Calculated properties

transition-state theory on r²SCAN+rVV10 predicts that the etch step (*Si)3SiF + HF(g) → (*Si)2SiF2 + *SiH (HF breaking the Si-Si back bond) on Si(111), with one F on each top Si atom (1.15 nm² cell) (remark: this method missed its lab check on barriers) has a log10 of the rate of crossing the barrier in s⁻¹ (from the gas at 1 Torr, per free site, 25 °C) of -19.6, a log10 of the rate of crossing the barrier in s⁻¹ (from the gas at 1 Torr, per free site, 250 °C) of -9.9, a log10 of the rate of crossing the barrier in s⁻¹ (from the gas at 1 Torr, per free site, 600 °C) of -4.7 and a log10 of the rate constant of crossing the barrier in s⁻¹ (from the adsorbed state, 25 °C) of -12.5. transition-state theory on HSE06-D3(BJ)//r²SCAN+rVV10 with a ωB97M-V cluster correction predicts that the etch step (*O)2GeF2 + HCl(g) → (*O)GeClF2 + *OH (HCl breaking the Ge-O back bond; once the site has reacted with 1 HF; Ge in place of the reacting Si atom) on α-cristobalite SiO2(101) with 4.9 single silanols per nm² (1.63 nm² cell) (remark: r2SCAN+rVV10 missed its lab check on barriers) has a log10 of the rate of crossing the barrier in s⁻¹ (from the gas at 1 Torr, per free site, 25 °C) of -10.6, a log10 of the rate of crossing the barrier in s⁻¹ (from the gas at 1 Torr, per free site, 250 °C) of -5.1, a log10 of the rate of crossing the barrier in s⁻¹ (from the gas at 1 Torr, per free site, 600 °C) of -2.0, a log10 of the rate constant of crossing the barrier in s⁻¹ (from the adsorbed state, 25 °C) of -6.4, a log10 of the rate constant of crossing the barrier in s⁻¹ (from the adsorbed state, 250 °C) of 1.5 and a log10 of the rate constant of crossing the barrier in s⁻¹ (from the adsorbed state, 600 °C) of 5.8.